DFT results

With r²SCAN, we obtain for Hf3Ir2Zn (P4/mmm) a real permittivity ε′ at 633 nm of -3.6 and an optical dielectric constant (imaginary part, 633 nm) of 20.
With r²SCAN, we obtain for Ta₂TiGe₂ (P4/mbm, No. 127) a real permittivity ε′ at 633 nm of -0.12 and an optical dielectric constant (imaginary part, 633 nm) of 23.
Calculations on Au₆Ag₅Sb (Immm, No. 71) with r²SCAN yield a real permittivity ε′ at 633 nm of -16 and an optical dielectric constant (imaginary part, 633 nm) of 12.
With r²SCAN, we obtain for Pt₅Co₃ (P4/mmm, No. 123) a real permittivity ε′ at 633 nm of -15 and an optical dielectric constant (imaginary part, 633 nm) of 25.
With r²SCAN, we obtain for Ba4Pt3Cu (Pmm2) a real permittivity ε′ at 633 nm of 4.4 and an optical dielectric constant (imaginary part, 633 nm) of 11.
Calculations on Mo2C (R-3m) with r²SCAN yield a real permittivity ε′ at 633 nm of -0.28 and an optical dielectric constant (imaginary part, 633 nm) of 17.
Calculations on Cu₈CaP₄ (I4/m, No. 87) with r²SCAN yield a real permittivity ε′ at 633 nm of 8.4 and an optical dielectric constant (imaginary part, 633 nm) of 13.
Calculations on 1T-TiSeS (P3m1, No. 156) with r2SCAN+rVV10 yield a real permittivity ε′ at 633 nm of -3.1 and an optical dielectric constant (imaginary part, 633 nm) of 13.
With r²SCAN, we obtain for Rh₃Mg₂Te (P-3m1, No. 164) a real permittivity ε′ at 633 nm of 1.6 and an optical dielectric constant (imaginary part, 633 nm) of 19.
With r²SCAN, we obtain for CmPd₃ (Pm-3m, No. 221) a real permittivity ε′ at 633 nm of 9.8 and an optical dielectric constant (imaginary part, 633 nm) of 9.0.
With r²SCAN, we obtain for ZnAuCuMg₃Y₃ (P-6, No. 174) a real permittivity ε′ at 633 nm of -11 and an optical dielectric constant (imaginary part, 633 nm) of 18.
With r²SCAN, we obtain for Ca2NbIr4Ge3 (P-4m2) a real permittivity ε′ at 633 nm of 0.87 and an optical dielectric constant (imaginary part, 633 nm) of 18.
With r²SCAN, we obtain for Al₉Ni₂La (P6/mmm, No. 191) a real permittivity ε′ at 633 nm of -6.8 and an optical dielectric constant (imaginary part, 633 nm) of 31.
With r²SCAN, we obtain for WNb₂Ta₃ (Imma, No. 74) a real permittivity ε′ at 633 nm of -2.1 and an optical dielectric constant (imaginary part, 633 nm) of 14.
With r²SCAN, we obtain for CaCu4Ga (Cmmm) a real permittivity ε′ at 633 nm of -12 and an optical dielectric constant (imaginary part, 633 nm) of 7.2.
Calculations on Au₅Hf (Cmmm, No. 65) with r²SCAN yield a real permittivity ε′ at 633 nm of -0.86 and an optical dielectric constant (imaginary part, 633 nm) of 13.
With r²SCAN, we obtain for NiGe3P4 (I-42m) a real permittivity ε′ at 633 nm of 15 and an optical dielectric constant (imaginary part, 633 nm) of 16.
With r²SCAN, we obtain for RhPd₃Te₂ (Ibam, No. 72) a real permittivity ε′ at 633 nm of -5.7 and an optical dielectric constant (imaginary part, 633 nm) of 17.
Calculations on ThIrSi3 (I4mm) with r²SCAN yield a real permittivity ε′ at 633 nm of 10 and an optical dielectric constant (imaginary part, 633 nm) of 22.
Calculations on Rh₂ThB₂C (I4/mmm, No. 139) with r²SCAN yield a real permittivity ε′ at 633 nm of 7.1 and an optical dielectric constant (imaginary part, 633 nm) of 22.
Calculations on PdAuGa2 (C2/m) with r²SCAN yield a real permittivity ε′ at 633 nm of -9.8 and an optical dielectric constant (imaginary part, 633 nm) of 10.
Calculations on ordered Ta₀.₂Nb₀.₈Ir (P4/mmm, No. 123) with r²SCAN yield a real permittivity ε′ at 633 nm of 15 and an optical dielectric constant (imaginary part, 633 nm) of 22.
With r²SCAN, we obtain for Ag₃Pt₄ (Cm, No. 8) a real permittivity ε′ at 633 nm of -13 and an optical dielectric constant (imaginary part, 633 nm) of 24.
With r²SCAN, we obtain for Sn₅In₅Ca₂ (P-1, No. 2) a real permittivity ε′ at 633 nm of -22 and an optical dielectric constant (imaginary part, 633 nm) of 23.
With r²SCAN, we obtain for AgIrCa₂N (P4/mmm, No. 123) a real permittivity ε′ at 633 nm of -4.5 and an optical dielectric constant (imaginary part, 633 nm) of 12.
Calculations on Al₂Nb₃ (P4/mbm, No. 127) with r²SCAN yield a real permittivity ε′ at 633 nm of 5.8 and an optical dielectric constant (imaginary part, 633 nm) of 20.
With r²SCAN, we obtain for Ca2Ru3RhSi4 (P-4m2) a real permittivity ε′ at 633 nm of 2.2 and an optical dielectric constant (imaginary part, 633 nm) of 16.
With r²SCAN, we obtain for Pd₄TiMg₃ (P4/mmm, No. 123) a real permittivity ε′ at 633 nm of -7.9 and an optical dielectric constant (imaginary part, 633 nm) of 13.
Calculations on Au₉BaSb₂ (R-3m, No. 166) with r²SCAN yield a real permittivity ε′ at 633 nm of -6.8 and an optical dielectric constant (imaginary part, 633 nm) of 18.
Calculations on AlPdAu₂ (Fmmm, No. 69) with r²SCAN yield a real permittivity ε′ at 633 nm of -9.3 and an optical dielectric constant (imaginary part, 633 nm) of 16.
Calculations on Pt5Ag2ZnB2 (P4/mbm) with r²SCAN yield a real permittivity ε′ at 633 nm of -4.5 and an optical dielectric constant (imaginary part, 633 nm) of 17.
With r²SCAN, we obtain for AlAu₃Ca₃ (C2/m, No. 12) a real permittivity ε′ at 633 nm of -9.6 and an optical dielectric constant (imaginary part, 633 nm) of 10.